Calculated properties

* a 5-atom Co cluster on bare RuAl(110), lowest flat-lying form: DFT-PBEsol d_min(Co-Co) in the cluster 2.29 Å, closest contact with a surface Al atom 2.31 Å, overall charge state of the cluster from Bader charge analysis -0.80 e, net Hirshfeld spin moment of the cluster 9.3 Bohr magnetons, E_adh (vs. isolated cluster at its as-adsorbed geometry, positive if bound) 12.81 eV
* Co_5 cluster on monolayer MoTe2, most favorable lying-down configuration: r2SCAN+rVV10 (remark: the flat form isn't level) d_min(Co-Co) in the cluster 2.19 Å, closest contact with a surface Te atom 2.36 Å, overall charge state of the cluster from Bader charge analysis 0.19 e, net Hirshfeld spin moment of the cluster 7.3 Bohr magnetons, E_adh (vs. isolated cluster at its as-adsorbed geometry, positive if bound) 4.24 eV
* Co_5 on clean hexagonal La2O3(0001), lowest-energy 3D or upright configuration: r2SCAN+rVV10 d_min(Co-Co) in the cluster 2.23 Å, closest contact with a surface O atom 1.86 Å, overall charge state of the cluster from Bader charge analysis 0.31 e, net Hirshfeld spin moment of the cluster 9.2 Bohr magnetons, E_adh (vs. isolated cluster at its as-adsorbed geometry, positive if bound) 5.38 eV